First-principles data

binary-encounter-Bethe (BEB) theory on Hartree-Fock orbitals with an ωB97M-V threshold predicts that gaseous AsMe2(tBu) (name: (tert-butyl)dimethylarsine) (remark: not checked against measurements) has an electron-impact TICS at 10 eV of 0.497 Å², an electron-impact TICS at 12 eV of 1.23 Å², an electron-impact TICS at 15 eV of 2.97 Å², an electron-impact TICS at 20 eV of 7.57 Å², an electron-impact TICS at 30 eV of 14.3 Å² and an electron-impact TICS at 50 eV of 19.6 Å².
r2SCAN meta-GGA predicts that interstitial hydrogen in amorphous indium–gallium–tin–zinc oxide, In:Ga:Sn:Zn = 2:1:1:2 (145-atom model no. 2, E<sub>F</sub> = E<sub>CBM</sub>, chemical potential from ½H<sub>2</sub>) (remark: a learned potential made the glass; not checked against measurements; the trap may ionise in a larger cell) has an E<sub>form</sub> at the most stable site (OH beside 2 trapped e⁻, q = -1) of 0.62 eV.
binary-encounter-Bethe (BEB) theory on G0W0 levels//ωB97X-D3(BJ) gives gaseous TeMeBr (name: bromo(methyl)tellurium) (remark: not checked against measurements) an electron ionization (EI) cross-section peak energy of 58 eV.
r²SCAN on HSE06 geometries gives Ca<sub>Ga</sub>–H<sub>i</sub> in β-gallium oxide (charge +1, spin 1/2, on the Ga site with 6 O at a mean 2.00 Å, about C1 symmetry, nucleus: Ga with 4 O at 1.80 to 1.90 Å, 1.9 Å from the atom with the most spin) (remark: the isotropic part lacks core polarization; in a test radical the isotropic part was over 25% off the all-electron value) an A<sub>iso</sub>(⁶⁹Ga) of -72.9 MHz and a Ga-69 dipolar hyperfine constant A<sub>dip</sub> (A∥ = A<sub>iso</sub> + 2A_dip) of 1.60 MHz.